Simulation summary

| formula | symmetry | functional | remark | result |
|---|---|---|---|---|
| Ag₂CdGeSe₄ | I4̄ | r2SCAN | - | hole effective mass (harmonic mean over directions) 0.251 m₀ |
| AgCsF₆FrGa | F4̄3m | EV93 | doubtful | hole effective mass (harmonic mean over directions) 2.425 m₀ |
| CsHgI₆In | P312 | r²SCAN+D4 | doubtful | hole effective mass (harmonic mean over directions) 2.267 m₀ |
| CdSb₄Sn₂Zn | I4̄ | HSE06 | doubtful: the gap is so narrow that the bands may be inverted | hole effective mass (harmonic mean over directions) 0.048 m₀ |
| Al₂As₅B₂Ga | R3m | PBEsol | - | hole effective mass (harmonic mean over directions) 0.170 m₀ |
| Nb₃O₁₂Ta₃Zr₂ | P1 | r²SCAN+D3(BJ)-ATM | - | hole effective mass (harmonic mean over directions) 2.600 m₀ |
| Rb2SiGeH6 | Pm | PBEsol | - | hole effective mass (harmonic mean over directions) 1.353 m₀; modulus of rigidity (Hill average) 7.57 GPa; modulus of elasticity (Hill average) 19.11 GPa; highest zone-center phonon frequency of the computed cell 1863 1/cm; E_mix (ref. RbSiH₃ and RbGeH₃, both P21/m) 0.384 meV per atom; Poisson's ratio (Hill) 0.262 |
| Al₂As₂BSb | Pm | PBEsol | - | hole effective mass (harmonic mean over directions) 0.216 m₀; modulus of rigidity (Hill average) 48.15 GPa; modulus of elasticity (Hill average) 120.0 GPa; Poisson's ratio (Hill) 0.246; empirical Vickers hardness estimate 7.271 GPa |
| RbNaLiAs | R3m | r2SCAN | doubtful: the gap is so narrow that the bands may be inverted | hole effective mass (harmonic mean over directions) 0.673 m₀ |
| Ca₃SeTe₂ | Immm | vdW-DF2 | - | hole effective mass (harmonic mean over directions) 0.378 m₀ |
| Ag₃K₂NaSb₂ | R3̄m | r²SCAN+D3(BJ)-ATM | - | hole effective mass (harmonic mean over directions) 0.726 m₀ |
| BaCaGe₂O₆ | Fm3̄m | SCAN | doubtful | hole effective mass (harmonic mean over directions) 0.970 m₀ |
| BaHBr2 | P2/m | PBEsol | doubtful | hole effective mass (harmonic mean over directions) 0.878 m₀ |
| Ge₂N₄Sn | Imma | r2SCAN | - | hole effective mass (harmonic mean over directions) 0.718 m₀ |
| Ca₄Po₃Te | Pm3̄m | r2SCAN | - | hole effective mass (harmonic mean over directions) 0.283 m₀; highest zone-center phonon frequency of the computed cell 157.8 1/cm; E_mix (ref. CaPo and CaTe, both Fm3̄m) 4.108 meV per atom |
| MgZnIn2F6 | Fm-3m | PBEsol | - | hole effective mass (harmonic mean over directions) 1.435 m₀; modulus of rigidity (Hill average) 31.13 GPa; modulus of elasticity (Hill average) 82.57 GPa; c11 117.2 GPa; c12 60.05 GPa |